First-principles data

| crystal | symmetry | method | remark | result |
|---|---|---|---|---|
| Nb3Hf | Immm | DFT-r2SCAN | - | interband ε_2 at 3 eV 16; interband ε_2 at 5 eV 15 |
| Zr2Ir4Zn3 | C2/m | DFT-r2SCAN | - | Zr-4d N(E_F) per eV per Zr atom 0.44; Ir-5d N(E_F) per eV per Ir atom 0.41; Zn-3d N(E_F) per eV per Zn atom 0.011 |
| SnAuPd6 | C2/m | DFT-r2SCAN | metallic, and in good metals electrons carry most of the heat | K/G 4.47; compressional wave velocity 4.22 km/s; transverse elastic wave velocity v_t 1.75 km/s; v_m 1.98 km/s; Debye characteristic temperature 235 K; κ_min 0.68 W m⁻¹ K⁻¹ |
| Ba4AsTe2Cl | P2/m | r2SCAN+rVV10 | - | energy separation ΔE to the next valence band 0.00 eV |
| Al2InAu2 | P6_3/mmc | DFT-r2SCAN | - | CIELAB lightness 80; a* 3; b* -7; C* value in CIELAB color space 8 |
| MnSn2Te4 | C2/m | r2SCAN+rVV10 | - | net magnetization 0.00 μB per atom |
| Cr2Ag2PS6 | C2/m | DFT-HSE06 | - | calculated direct band gap 1.16 eV |
| HfNbNiSi2 | C2/m | DFT-r2SCAN | - | total DOS at the Fermi energy calculated with SOC 0.44 per eV per atom; atomization energy per atom with SOC 6.06 eV per atom |
| Ti2CuTe4 | Fd-3m | r2SCAN+rVV10 | - | EFG V_zz (Cu) 0.00 ×10²¹ V/m²; EFG V_zz (Ti) 1.55 ×10²¹ V/m²; quadrupole asymmetry parameter for titanium 0.00; unsigned quadrupole coupling constant (QCC) of Ti 9.27 MHz; highest NQR transition frequency for Ti 1.99 MHz; EFG V_zz (Te) 1.97 ×10²¹ V/m² |
| Na7O2At3 | I4/mmm | DFT-r2SCAN | - | basal-plane hole effective mass 4.6 mₑ; effective mass of holes in the c direction 16 mₑ |
| RhZnSr2O6 | I4/m | DFT-r2SCAN | - | average on-site plus induced spin moment μ_s per Rh 2.88 μB |
| Ga4Au3Sr | P4/mmm | DFT-r2SCAN | - | volume-normalized absorption cross section of a small nanosphere in water (400–700 nm) 17 μm²/μm³; volume-normalized absorption cross section of a small nanosphere in water (700–1350 nm) 3.7 μm²/μm³ |
| AlFeCo2 | P4/mmm | DFT-r2SCAN | - | free-carrier plasma energy without interband screening 5.31 eV; smallest principal Drude plasma energy ħω_p 5.23 eV; lowest bulk plasmon energy 17.56 eV; total solar absorptance of an opaque surface 43 %; fraction of daylight transmitted by a 10-nm-thick film 16 %; width of the photon-energy range with hyperbolic dispersion 0.00 eV |
| AuRh2Nb | P4/mmm | DFT-r2SCAN | - | total DOS at the Fermi energy calculated with SOC 0.27 per eV per atom |
| Ti4Au2Zn5 | P2/m | DFT-r2SCAN | - | nearest-neighbour Zn–Zn distance 2.54 angstrom; nearest-neighbour Au–Zn distance 2.60 angstrom; nearest-neighbour Ti–Au distance 2.77 angstrom; nearest-neighbour Ti–Zn distance 2.82 angstrom |
| GaSrGeH | P3m1 | DFT-r2SCAN | - | effective mass of electrons 0.27 mₑ |